Calculated properties

crystal; space group; system; theory; remark; result; lab value
rhombohedral Ga4InP5; R3m; -2% uniaxial strain along [0001]; r2SCAN; -; "energy relative to the unstrained cell 4.309 meV/atom; uniaxial stress, positive in tension -3.236 GPa"; -
rhombohedral MgTe; R-3m; -; DSH; -; calculated band gap 3.42 eV; MgTe (phase not stated): band gap = 3.5 eV (approximate)
triclinic Cd2SiGePAs3; P1; -; WC; -; mean electron mass 0.04 electron masses; -
Ta5Cu; Cmmm; -; r2SCAN; without LO-TO splitting; top optical phonon 185 cm⁻¹; -
SrLi2O2; I41/amd; -; SevenNet-l3i5 (machine-learned potential); -; bulk modulus 66 GPa; -
monoclinic VAlO4; C2/m; -; PET-MAD-S 1.6 (machine-learned potential); -; "shear modulus (Hill average) 82.74 GPa; Young's modulus (Hill average) 212.2 GPa; Poisson's ratio (Hill average) 0.282; longitudinal speed of sound in a polycrystal 8.590 km/s; transverse speed of sound in a polycrystal 4.733 km/s; elastic Debye temperature 714.1 K"; -
3R-WS2; -; -; HSE06+D3; -; calculated smallest direct gap 2.427 eV; smallest direct gap = 2.06 eV (3R, 77 K, A exciton transition energy, exciton binding not added)
monoclinic Cu2AgFrSe2; C2/m; -; PBEsol; doubtful; mean electron mass 0.37 electron masses; -
half-Heusler PdYSb; -; -; r2SCAN; without LO-TO splitting; top optical phonon 175 cm⁻¹; -
MgAl2GeO6; R3; on the lattice of MgAl2SnO6; PBEsol; without LO-TO splitting; top optical phonon 652 cm⁻¹; -
rhombohedral V2O3; -; +0.8% uniaxial strain along [0001]; PBEsol; "doubtful; without LO-TO splitting"; top optical phonon 629 cm⁻¹; -
rhombohedral Bi2CuRuO6; R3; -; HSE06; "not the ground state; doubtful"; calculated band gap 1.04 eV; -